First-principles data

| Crystal | Space group | System | Theory | Remark | Result |
|---|---|---|---|---|---|
| diamond cubic Si | Fd-3m | substitutional Ga impurity adjacent to a substitutional In impurity (Ga_Si–In_Si), net spin 0 μB at charge 0 and 1 μB at charge -1 | HSE06 hybrid DFT | - | E(0/-) - E_VBM 0.66 eV; E_CBM - E(0/-) 0.48 eV |
| the reaction CH3CH2CH2CH3* → CH3CH2CH2CH2* + H* on Al/Ru-terminated RuAl(110) | - | - | rev-vdW-DF2 | - | breaking C-H bond distance at the TS 1.57 angstrom; magnitude of the imaginary frequency at the transition state in the rigid-slab approximation 917 1/cm; q_ads(TS), net Bader charge -0.20 e; zero-point energy correction to the forward activation energy -0.13 eV |
| ZrSiO4 | I41/amd | Sn on Si's site | r2SCAN with HSE06 band edges | - | ZPL energy for hole capture by the -2 charge state 5.03 eV; E_rel (h⁺ capture at q = -2) 1.43 eV; average vibrational quantum for hole capture by a center of charge -2 57 meV; lower bound on the HR factor for hole capture at charge -2 24.9; classical barrier ΔEb for non-radiative hole capture in the -2 charge state 2.27 eV; emission FWHM at 300 K for hole capture in charge state -2 0.75 eV |
| gaseous InMe(NMe3) | - | name: methyl(trimethylamine)indium | binary-encounter-Bethe (BEB) theory on G0W0 levels//ωB97X-D3(BJ) | not checked against measurements | total ionization cross section at an incident electron energy of 8 eV 0.529 Å²; total ionization cross section at an incident electron energy of 10 eV 1.41 Å²; total ionization cross section at an incident electron energy of 12 eV 2.37 Å²; total ionization cross section at an incident electron energy of 15 eV 4.44 Å²; total ionization cross section at an incident electron energy of 20 eV 8.60 Å²; total ionization cross section at an incident electron energy of 30 eV 14.6 Å² |